Simulation summary

Calculations on the reaction Si-Si + NH3 → Si-NH2 + H-Si of one molecule with one Si-Si bond in hydrogenated amorphous silicon carbide (SiC:H) with 42% H (modelled as Si40C44H60) (at one 2.47 Å bond picked for a low transition state, with the attacked Si bonded to 3 C and 1 Si, and the leaving Si to 3 C and 1 Si at angles of 101°, 110° and 119° to the bond) with r2SCAN on r2SCAN+rVV10 geometries (remark: not checked against measurements; the glass is a bond-switching model) yield an encounter complex energy relative to the infinitely separated molecule and glass of 1.00 eV.
With r2SCAN+rVV10, we obtain for the reaction B-O + H2 → B-H + H-O of one molecule with one B-O bond in borophosphosilicate glass with three B and two P to 14 Si (modelled as Si28B6P4O75) (at one 1.37 Å bond picked for a low transition state, with the attacked B bonded to 3 O, and the leaving O to 1 B and 1 Si at an angle of 129° to the bond) (remark: not checked against measurements; the glass is a bond-switching model) an encounter complex energy relative to the infinitely separated molecule and glass of 0.37 eV.
With r2SCAN+rVV10, we obtain for the reaction Si-O + HF → Si-F + H-O of one molecule with one Si-O bond in amorphous Si36O75H6 cell representing SiO2 with one OH per six silicon atoms (scission of a representative 1.62 Å bond, with 4 O around the attacked silicon and 2 Si subtending 131° at the leaving oxygen) (remark: not checked against measurements; the glass is a bond-switching model) an encounter complex energy relative to the infinitely separated molecule and glass of 0.17 eV.
With r2SCAN on r2SCAN+rVV10 geometries, we obtain for the reaction Si-CH3 + CH3OH → Si-OCH3 + CH4 of one molecule with one Si-CH3 bond in Si27C18O45H54 model of organosilicate glass (SiCOH) with a methyl-to-silicon ratio of 2:3 (at one 1.84 Å bond picked for a low transition state and for a low product, with the attacked Si bonded to 3 O and 1 C, and the leaving C to 3 H and 1 Si at angles of 109°, 112° and 112° to the bond) (remark: not checked against measurements; the glass is a bond-switching model) an encounter complex energy relative to the infinitely separated molecule and glass of -0.30 eV.